At the DFT (r2SCAN) level, an O atom (bonded to 1 In and 3 Zn; 3.48 Å from the defect) at an O vacancy holding one H (charge -1; as H on metal; the missing O was bonded to 1 Ga and 2 Zn; nearest metals Zn at 1.9 Å, Ga at 2.0 Å, Zn at 2.1 Å, Ga at 2.6 Å and Zn at 2.9 Å) in amorphous InGaZnO4 (remark: not checked against measurements; a learned potential made the glass; metals trap two of the electrons, and in HSE06 such forms are almost never as stable as charge +1; includes a lasting rearrangement of the glass; without the cell's charged background, about 0.2 eV higher per unit of positive charge; with the core hole its sign may differ) shows an initial-state O 1s binding energy relative to the average for oxygen in the defect-free film of 0.42 eV and an initial-state O 1s core-level binding energy shift relative to the same atom in the defect-free structure of 0.21 eV.